1. SiO<sub>2</sub> on (110)-oriented Si, Si atom (bonded to 3 Si at 2.35 to 2.42 Å; 3.5 Å from the defect's centre; 6.8 Å into the Si from the other interface) at a Si vacancy (charge -2; 8.6 Å into the Si from the interface) in a stack: HSE06 ΔSCF (remark: atoms' shifts narrowly missed their lab check; one small model of the interface; the frozen core made Si's shifts 12% too large in test molecules) core-level Si 2p binding-energy shift (relative to the same atom without the defect) -1.09 eV
2. HfO2/SiO2 on Si(001), Si atom (bonded to 4 O at 1.61 to 1.64 Å; bonded to the added O; 2.6 Å into the amorphous SiO2 from the Si/SiO2 interface at the channel's upper face) at interstitial O (charge 0; 1.4 Å into the amorphous SiO2 from the Si/SiO2 interface at the channel's upper face) in a stack: r2SCAN ΔSCF on HSE06 geometries (remark: atoms' shifts narrowly missed their lab check; one small model of the interface; atoms move off their sites; the frozen core made Si's shifts 12% too large in test molecules) core-level Si 2p binding-energy shift (relative to the same atom without the defect) -0.08 eV
3. SiO<sub>2</sub>/4H-SiC stack with (0001) and (000-1) interfaces, Si atom (bonded to 4 C at 1.78 to 1.93 Å; 2.3 Å from the defect's centre; 4.4 Å into the 4H-SiC from the interface at the Si face (0001) of 4H-SiC) at a Si vacancy (charge -2; 5.8 Å into the 4H-SiC from the interface at the Si face (0001) of 4H-SiC) in a stack: PBEsol ΔSCF on HSE06 geometries (remark: atoms' shifts narrowly missed their lab check; one small model of the interface; the frozen core made Si's shifts 12% too large in test molecules) core-level Si 2p binding-energy shift (relative to the mean line inside the 4H-SiC without the defect) -0.76 eV, initial-state part of the Si 2p shift (relative to the mean line inside the 4H-SiC without the defect) -0.74 eV, final-state (screening) part of the Si 2p shift (relative to the mean line inside the 4H-SiC without the defect) -0.02 eV